{"formula": "RhFe4Cr", "sg": "F-43m", "xc": "DFT-PBEsol", "remark": "doubtful", "mean atomic volume [Å^3/atom]": 11.5}
{"formula": "BaAuFeF6", "sg": "C2", "xc": "MACE-MPA-0 (machine-learned potential)", "mean atomic volume [Å^3/atom]": 18.9}